Calculations on La<sub>8</sub>O<sub>8</sub>STe<sub>3</sub> (P4/mmm, tetragonal) (lattice parameters set to Lu<sub>8</sub>O<sub>8</sub>STe<sub>3</sub> values) with DFT-PBEsol yield a ⟨d<sub>NN</sub>⟩ of 2.441 Å and a ⟨d⟩ from the La site to its 4 NNs of 2.257 Å.
With DFT-PBE, we obtain for zinc-blende GaN (at 4 GPa) a unit cell dimension a of 4.514 Å, a volumetric mass density of 6.045 g/cm³, a ⟨d<sub>NN</sub>⟩ of 1.955 Å and a ⟨d⟩ from the N site to its 4 NNs of 1.955 Å. As measured, GaN (cubic, F-43m) at ambient pressure has a = 4.5 Å. As measured, GaN (zincblende, F-43m) at ambient pressure has a density of 6.095 g/cm³.
With DFT-PBEsol, we obtain for Co3NiC2 (Pm) a cell volume per atom of 8.9 Å^3/atom.
With DFT-PBE, we obtain for MnFe3P2 (Pm) a cell volume per atom of 11.3 Å^3/atom.